According to HSE06 on r²SCAN+rVV10 geometries, a Pbcn HfO2 (100) slab in vacuum (6 cation layers) (H2O adsorbed on both surfaces at 2 per 30 Å² each, indexed to lattice parameters 4.9, 5.7 and 5.2 Å) (remark: the same calculation in r2SCAN+rVV10 missed its lab check) has a surface energy σ (mean of both faces, relative to the crystal and free H2O at 0 K) of -0.01 J m⁻² and a reaction energy per H2O taken up by the bare film (negative if exothermic) of -1.808 eV.
According to PBEsol on r²SCAN+rVV10 geometries, a vacuum-separated ZrO2 (110) slab containing 4 cation planes and constructed from the tetragonal structure (space group P42/nmc) (H2O adsorbed on both surfaces at 2 per 26 Å² each, indexed to lattice parameters 3.6, 3.6 and 5.2 Å) (remark: the same calculation in r2SCAN+rVV10 missed its lab check) has a surface energy σ (mean of both faces, relative to the crystal and free H2O at 0 K) of -0.29 J m⁻².
At the LDA on r²SCAN+rVV10 geometries level, a free-standing (111) slab of polar orthorhombic (Pca21) Hf0.5Zr0.5O2 with 3 cation layers (polar axis along c, alternating Hf and Zr planes, 1 OH⁻ adsorbed on the positive surface and 1 H⁺ on the negative surface per 45 Å² cell) (remark: not checked against measurements) shows a surface energy σ (mean of both faces, relative to the crystal and free H2O at 0 K) of 1.14 J m⁻², an energy above the monoclinic bulk (space group P21/c), with H2O referenced to the free molecule at 0 K of 581.6 meV per cation, an E_rel of the parent crystal (reference: bulk monoclinic P21/c) of 43.3 meV per cation and a H2O adsorption energy per pair of charges placed on the faces, relative to the clean slab (negative if exothermic) of -2.133 eV.